r²SCAN+rVV10//PBE0-D3(BJ) predicts that the gas-phase reaction NbOCl3 → NbOCl2 + Cl (remark: not checked against measurements) has a ΔHr(T = 298 K) of 451.7 kJ/mol.
r²SCAN+rVV10 gives a near-interface Ga dangling bond with three N back-bonds at SiO₂ on both polar faces of GaN (0.7 Å into the GaN from interface 1, the Ga face, (0001), of GaN against SiO2, total charge 0, reaction: among the atoms of Ga• + HCl, a step that breaks O-H and forms Ga-Cl) (remark: one path at one site in one model; the products have a lower arrangement; not checked against measurements) an EFS relative to neutral DB + HCl(g) of 0.20 eV.
ωB97M-V//ωB97X-D3(BJ) gives the gas-phase dissociation Al(SiMe3)Cl2⁺ → AlCl2 + SiMe3⁺ (remark: not checked against measurements) an energy of dissociation at 0 K of 0.64 eV.
r²SCAN+rVV10 predicts that Ce-doped tetragonal Hf₀.₅Zr₀.₅O₂ (P42/nmc) with 12.5% of the cation sites substituted (stress-free, one quasi-random Hf14Zr14Ce4O64 cell) has a V/N_cation of 34.09 Å3.
r²SCAN gives a Zn atom (bonded to 4 O; 2.83 Å from the defect) at interstitial H (charge -1; as H on metal; nearest metals Zn at 1.6 Å, In at 2.0 Å, Zn at 2.8 Å, Zn at 3.5 Å and Zn at 3.6 Å) in a-InGaZnO (In:Ga:Zn = 2:1:2) (remark: such values missed their lab check; a learned potential made the glass; usually not the lowest form at this charge) a ⁶⁷Zn quadrupole coupling C_Q (eQV_zz/h) of 37.6 MHz and an electric-field-gradient (EFG) asymmetry η of 0.06.
r²SCAN+rVV10 on rescaled r²SCAN geometries gives F bound to the Si vacancy in Pd₂Si (No. 189) (the lowest of the inequivalent Si sites) (remark: not checked against measurements) a base-10 logarithm of the number of vacancies per host atom needed to bind half of the fluorine atoms at 100 °C of -11.2, a base-10 logarithm of the number of vacancies per host atom needed to bind half of the fluorine atoms at 400 °C of -6.5 and a base-10 logarithm of the number of vacancies per host atom needed to bind half of the fluorine atoms at 800 °C of -4.4.
RPBE + transition-state theory with r²SCAN vibrations gives Al-W divacancy in Al5W (P6322) (remark: the same calculation in r2SCAN missed its lab check on diffusion in compounds; a lower path may exist; uses lower magnetic states in which it wasn't relaxed) a lg D of the defect itself, ⊥ c, 300 °C, D in cm² s⁻¹ of -31.4.
GGA-PBEsol predicts that the surface step with line direction [001] on the (110) plane of W (No. 229) (unreconstructed, one layer high, from the vicinal (310) surface with terraces 4.5 Å wide) (remark: the same calculation in r2SCAN+rVV10 missed its lab check) has a step formation energy E_step per unit cell along the step of 902 meV and a step energy per unit length of 285.6 meV/Å.